{"compound": "TiRh2Cu", "space_group": "P4/mmm", "method": "PBEsol+SOC", "calculated bandgap [eV]": 0.0}
{"compound": "Li2CaI4", "space_group": "C2/m", "method": "GW (G₀W₀@r2SCAN)", "calculated bandgap [eV]": 6.5}
{"compound": "Cu3GeS4", "space_group": "I-42m, No. 121", "method": "HSE06", "calculated bandgap [eV]": 0.0}
{"compound": "PdNi2Ga", "space_group": "P4/mmm, No. 123", "method": "AM05+SOC", "calculated bandgap [eV]": 0.0}
{"compound": "TiCd2", "space_group": "P4/nmm", "method": "LDA (VWN)", "calculated bandgap [eV]": 0.0}
{"compound": "WRu3Si2", "space_group": "P4/mmm, No. 123", "method": "v2-sregTM", "calculated bandgap [eV]": 0.0}
{"compound": "LuCoZn", "space_group": "Imma, No. 74", "method": "WC", "calculated bandgap [eV]": 0.0}
{"compound": "SiSSe", "space_group": "Cmmm, No. 65", "method": "SOGGA", "calculated bandgap [eV]": 1.9}